Computed values

[Boltzmann equation in PET-MAD, on a structure that the potential relaxed and DFT didn't] GaGe2Si4As (Pmm2, no. 25), temperature: 300: average lattice thermal conductivity at room temperature from the Boltzmann transport equation with a machine-learned potential = 49.90 W m⁻¹ K⁻¹, largest principal value of the lattice thermal conductivity tensor at room temperature (machine learning interatomic potential, phonon BTE) = 57.14 W m⁻¹ K⁻¹, lattice contribution to the thermal conductivity at room temperature, minimized over direction (Boltzmann equation, ML interatomic potential) = 37.17 W m⁻¹ K⁻¹, ratio of κL along the most conductive direction to that along the least conductive at room temperature (Boltzmann transport, ML interatomic potential) = 1.54, mean phonon thermal conductivity κph at room temperature for isotopically pure material (Boltzmann transport, machine-learned force field) = 54.55 W m⁻¹ K⁻¹, mean relative phonon linewidth at room temperature (BTE, machine-learning potential) = 0.35 %
[Boltzmann equation in PET-MAD, on a structure that the potential relaxed and DFT didn't] TiPdGe (F-43m, no. 216), temperature: 300: average lattice thermal conductivity at room temperature from the Boltzmann transport equation with a machine-learned potential = 21.70 W m⁻¹ K⁻¹, largest principal value of the lattice thermal conductivity tensor at room temperature (machine learning interatomic potential, phonon BTE) = 21.70 W m⁻¹ K⁻¹, lattice contribution to the thermal conductivity at room temperature, minimized over direction (Boltzmann equation, ML interatomic potential) = 21.70 W m⁻¹ K⁻¹, ratio of κL along the most conductive direction to that along the least conductive at room temperature (Boltzmann transport, ML interatomic potential) = 1.00, mean phonon thermal conductivity κph at room temperature for isotopically pure material (Boltzmann transport, machine-learned force field) = 22.99 W m⁻¹ K⁻¹, mean relative phonon linewidth at room temperature (BTE, machine-learning potential) = 0.40 %
[Boltzmann equation in PET-MAD, on a structure that the potential relaxed and DFT didn't] CsNa3Ga4Sb16 (Pm, no. 6), temperature: 300: average lattice thermal conductivity at room temperature from the Boltzmann transport equation with a machine-learned potential = 0.47 W m⁻¹ K⁻¹, largest principal value of the lattice thermal conductivity tensor at room temperature (machine learning interatomic potential, phonon BTE) = 0.85 W m⁻¹ K⁻¹, lattice contribution to the thermal conductivity at room temperature, minimized over direction (Boltzmann equation, ML interatomic potential) = 0.27 W m⁻¹ K⁻¹, ratio of κL along the most conductive direction to that along the least conductive at room temperature (Boltzmann transport, ML interatomic potential) = 3.19, mean phonon thermal conductivity κph at room temperature for isotopically pure material (Boltzmann transport, machine-learned force field) = 0.47 W m⁻¹ K⁻¹, mean relative phonon linewidth at room temperature (BTE, machine-learning potential) = 5.69 %
[Boltzmann equation in PET-OMat, on a structure that the potential relaxed and DFT didn't] MgNiO2 (R-3m, no. 166), temperature: 300: average lattice thermal conductivity at room temperature from the Boltzmann transport equation with a machine-learned potential = 21.21 W m⁻¹ K⁻¹, largest principal value of the lattice thermal conductivity tensor at room temperature (machine learning interatomic potential, phonon BTE) = 22.34 W m⁻¹ K⁻¹, lattice contribution to the thermal conductivity at room temperature, minimized over direction (Boltzmann equation, ML interatomic potential) = 18.93 W m⁻¹ K⁻¹, ratio of κL along the most conductive direction to that along the least conductive at room temperature (Boltzmann transport, ML interatomic potential) = 1.18, mean phonon thermal conductivity κph at room temperature for isotopically pure material (Boltzmann transport, machine-learned force field) = 22.24 W m⁻¹ K⁻¹, mean relative phonon linewidth at room temperature (BTE, machine-learning potential) = 1.31 %
[Boltzmann equation in PET-MAD, on a structure that the potential relaxed and DFT didn't] NaGaBiSb3 (Pnma), temperature: 300: average lattice thermal conductivity at room temperature from the Boltzmann transport equation with a machine-learned potential = 0.91 W m⁻¹ K⁻¹, largest principal value of the lattice thermal conductivity tensor at room temperature (machine learning interatomic potential, phonon BTE) = 1.76 W m⁻¹ K⁻¹, lattice contribution to the thermal conductivity at room temperature, minimized over direction (Boltzmann equation, ML interatomic potential) = 0.48 W m⁻¹ K⁻¹, ratio of κL along the most conductive direction to that along the least conductive at room temperature (Boltzmann transport, ML interatomic potential) = 3.67, mean phonon thermal conductivity κph at room temperature for isotopically pure material (Boltzmann transport, machine-learned force field) = 0.92 W m⁻¹ K⁻¹, mean relative phonon linewidth at room temperature (BTE, machine-learning potential) = 2.91 %
[Boltzmann equation in PET-MAD, on a structure that the potential relaxed and DFT didn't] NaAlSiC2 (P3m1, no. 156), temperature: 300: average lattice thermal conductivity at room temperature from the Boltzmann transport equation with a machine-learned potential = 22.61 W m⁻¹ K⁻¹, largest principal value of the lattice thermal conductivity tensor at room temperature (machine learning interatomic potential, phonon BTE) = 31.19 W m⁻¹ K⁻¹, lattice contribution to the thermal conductivity at room temperature, minimized over direction (Boltzmann equation, ML interatomic potential) = 5.46 W m⁻¹ K⁻¹, ratio of κL along the most conductive direction to that along the least conductive at room temperature (Boltzmann transport, ML interatomic potential) = 5.71, mean phonon thermal conductivity κph at room temperature for isotopically pure material (Boltzmann transport, machine-learned force field) = 22.79 W m⁻¹ K⁻¹, mean relative phonon linewidth at room temperature (BTE, machine-learning potential) = 1.00 %
[Boltzmann equation in PET-MAD, on a structure that the potential relaxed and DFT didn't] CuPdO2 (Pmmm, no. 47), temperature: 300: average lattice thermal conductivity at room temperature from the Boltzmann transport equation with a machine-learned potential = 39.95 W m⁻¹ K⁻¹, largest principal value of the lattice thermal conductivity tensor at room temperature (machine learning interatomic potential, phonon BTE) = 54.76 W m⁻¹ K⁻¹, lattice contribution to the thermal conductivity at room temperature, minimized over direction (Boltzmann equation, ML interatomic potential) = 30.82 W m⁻¹ K⁻¹, ratio of κL along the most conductive direction to that along the least conductive at room temperature (Boltzmann transport, ML interatomic potential) = 1.78, mean phonon thermal conductivity κph at room temperature for isotopically pure material (Boltzmann transport, machine-learned force field) = 42.44 W m⁻¹ K⁻¹, mean relative phonon linewidth at room temperature (BTE, machine-learning potential) = 0.90 %
[Boltzmann equation in PET-MAD, on a structure that the potential relaxed and DFT didn't] In6As4S3 (R3, no. 146), temperature: 300, grain: 50: average lattice thermal conductivity at room temperature from the Boltzmann transport equation with a machine-learned potential = 6.83 W m⁻¹ K⁻¹, largest principal value of the lattice thermal conductivity tensor at room temperature (machine learning interatomic potential, phonon BTE) = 7.20 W m⁻¹ K⁻¹, lattice contribution to the thermal conductivity at room temperature, minimized over direction (Boltzmann equation, ML interatomic potential) = 6.10 W m⁻¹ K⁻¹, ratio of κL along the most conductive direction to that along the least conductive at room temperature (Boltzmann transport, ML interatomic potential) = 1.18, mean phonon thermal conductivity κph at room temperature for isotopically pure material (Boltzmann transport, machine-learned force field) = 6.84 W m⁻¹ K⁻¹, mean relative phonon linewidth at room temperature (BTE, machine-learning potential) = 1.27 %
[Boltzmann equation in PET-MAD, on a structure that the potential relaxed and DFT didn't] Ca4PbO5 (P2_1/c, no. 14), temperature: 300: average lattice thermal conductivity at room temperature from the Boltzmann transport equation with a machine-learned potential = 2.94 W m⁻¹ K⁻¹, largest principal value of the lattice thermal conductivity tensor at room temperature (machine learning interatomic potential, phonon BTE) = 3.96 W m⁻¹ K⁻¹, lattice contribution to the thermal conductivity at room temperature, minimized over direction (Boltzmann equation, ML interatomic potential) = 2.29 W m⁻¹ K⁻¹, ratio of κL along the most conductive direction to that along the least conductive at room temperature (Boltzmann transport, ML interatomic potential) = 1.73, mean phonon thermal conductivity κph at room temperature for isotopically pure material (Boltzmann transport, machine-learned force field) = 2.95 W m⁻¹ K⁻¹, mean relative phonon linewidth at room temperature (BTE, machine-learning potential) = 2.95 %
[Boltzmann equation in PET-MAD, on a structure that the potential relaxed and DFT didn't] In2TeO6 (P42/mnm), temperature: 300: average lattice thermal conductivity at room temperature from the Boltzmann transport equation with a machine-learned potential = 18.57 W m⁻¹ K⁻¹, largest principal value of the lattice thermal conductivity tensor at room temperature (machine learning interatomic potential, phonon BTE) = 18.58 W m⁻¹ K⁻¹, lattice contribution to the thermal conductivity at room temperature, minimized over direction (Boltzmann equation, ML interatomic potential) = 18.54 W m⁻¹ K⁻¹, ratio of κL along the most conductive direction to that along the least conductive at room temperature (Boltzmann transport, ML interatomic potential) = 1.00, mean phonon thermal conductivity κph at room temperature for isotopically pure material (Boltzmann transport, machine-learned force field) = 18.71 W m⁻¹ K⁻¹, mean relative phonon linewidth at room temperature (BTE, machine-learning potential) = 1.08 %
[Boltzmann equation in PET-MAD, on a structure that the potential relaxed and DFT didn't] CdGe8Se2 (P-3m1, no. 164), temperature: 300 (remark: without scattering by electrons): average lattice thermal conductivity at room temperature from the Boltzmann transport equation with a machine-learned potential = 6.28 W m⁻¹ K⁻¹, largest principal value of the lattice thermal conductivity tensor at room temperature (machine learning interatomic potential, phonon BTE) = 7.52 W m⁻¹ K⁻¹, lattice contribution to the thermal conductivity at room temperature, minimized over direction (Boltzmann equation, ML interatomic potential) = 3.80 W m⁻¹ K⁻¹, ratio of κL along the most conductive direction to that along the least conductive at room temperature (Boltzmann transport, ML interatomic potential) = 1.98, mean phonon thermal conductivity κph at room temperature for isotopically pure material (Boltzmann transport, machine-learned force field) = 6.64 W m⁻¹ K⁻¹, lattice contribution to the a-axis thermal conductivity at room temperature (MLFF + BTE) = 7.52 W m⁻¹ K⁻¹
[Boltzmann equation in PET-OMat, on a structure that the potential relaxed and DFT didn't] K2NaNi3O6 (P-1, no. 2), temperature: 300: average lattice thermal conductivity at room temperature from the Boltzmann transport equation with a machine-learned potential = 2.38 W m⁻¹ K⁻¹, mean phonon thermal conductivity κph at room temperature for isotopically pure material (Boltzmann transport, machine-learned force field) = 2.40 W m⁻¹ K⁻¹, mean relative phonon linewidth at room temperature (BTE, machine-learning potential) = 2.80 %, coherence (tunnelling) conductivity normalised to total κL at room temperature (BTE, MLIP force constants) = 26.00 %, MLIP-BTE ratio of four-phonon to total scattering for heat-conducting modes at room temperature = 12.0 %, thermal-conductivity-weighted median phonon mean free path at room temperature from the BTE with a machine-learning interatomic potential = 5.9 nm
[Boltzmann equation in PET-MAD, on a structure that the potential relaxed and DFT didn't] Al2SiO5 (R32, no. 155), temperature: 300: average lattice thermal conductivity at room temperature from the Boltzmann transport equation with a machine-learned potential = 21.08 W m⁻¹ K⁻¹, largest principal value of the lattice thermal conductivity tensor at room temperature (machine learning interatomic potential, phonon BTE) = 21.32 W m⁻¹ K⁻¹, lattice contribution to the thermal conductivity at room temperature, minimized over direction (Boltzmann equation, ML interatomic potential) = 20.59 W m⁻¹ K⁻¹, ratio of κL along the most conductive direction to that along the least conductive at room temperature (Boltzmann transport, ML interatomic potential) = 1.04, mean phonon thermal conductivity κph at room temperature for isotopically pure material (Boltzmann transport, machine-learned force field) = 21.13 W m⁻¹ K⁻¹, mean relative phonon linewidth at room temperature (BTE, machine-learning potential) = 0.83 % [experiment: Al2SiO5 (sillimanite, Pnma): thermal conductivity 9.1 W/(m K) (293 K)]
[Boltzmann equation in PET-MAD, on a structure that the potential relaxed and DFT didn't] Mg4ZnBeN4 (P4/mmm, no. 123), temperature: 300, grain: 20: average lattice thermal conductivity at room temperature from the Boltzmann transport equation with a machine-learned potential = 34.45 W m⁻¹ K⁻¹, largest principal value of the lattice thermal conductivity tensor at room temperature (machine learning interatomic potential, phonon BTE) = 38.62 W m⁻¹ K⁻¹, lattice contribution to the thermal conductivity at room temperature, minimized over direction (Boltzmann equation, ML interatomic potential) = 26.13 W m⁻¹ K⁻¹, ratio of κL along the most conductive direction to that along the least conductive at room temperature (Boltzmann transport, ML interatomic potential) = 1.48, mean phonon thermal conductivity κph at room temperature for isotopically pure material (Boltzmann transport, machine-learned force field) = 37.23 W m⁻¹ K⁻¹, mean relative phonon linewidth at room temperature (BTE, machine-learning potential) = 0.81 %
[Boltzmann equation in PET-MAD, on a structure that the potential relaxed and DFT didn't] ZrTiRu4Sn2 (P4/mmm, no. 123), temperature: 300: average lattice thermal conductivity at room temperature from the Boltzmann transport equation with a machine-learned potential = 20.68 W m⁻¹ K⁻¹, largest principal value of the lattice thermal conductivity tensor at room temperature (machine learning interatomic potential, phonon BTE) = 21.02 W m⁻¹ K⁻¹, lattice contribution to the thermal conductivity at room temperature, minimized over direction (Boltzmann equation, ML interatomic potential) = 19.99 W m⁻¹ K⁻¹, ratio of κL along the most conductive direction to that along the least conductive at room temperature (Boltzmann transport, ML interatomic potential) = 1.05, mean phonon thermal conductivity κph at room temperature for isotopically pure material (Boltzmann transport, machine-learned force field) = 26.36 W m⁻¹ K⁻¹, mean relative phonon linewidth at room temperature (BTE, machine-learning potential) = 0.20 %
[Boltzmann equation in PET-MAD, on a structure that the potential relaxed and DFT didn't] Ag2CdSnTe4 (I-4, no. 82), temperature: 300: average lattice thermal conductivity at room temperature from the Boltzmann transport equation with a machine-learned potential = 1.20 W m⁻¹ K⁻¹, largest principal value of the lattice thermal conductivity tensor at room temperature (machine learning interatomic potential, phonon BTE) = 1.21 W m⁻¹ K⁻¹, lattice contribution to the thermal conductivity at room temperature, minimized over direction (Boltzmann equation, ML interatomic potential) = 1.20 W m⁻¹ K⁻¹, ratio of κL along the most conductive direction to that along the least conductive at room temperature (Boltzmann transport, ML interatomic potential) = 1.01, mean phonon thermal conductivity κph at room temperature for isotopically pure material (Boltzmann transport, machine-learned force field) = 1.20 W m⁻¹ K⁻¹, mean relative phonon linewidth at room temperature (BTE, machine-learning potential) = 5.80 %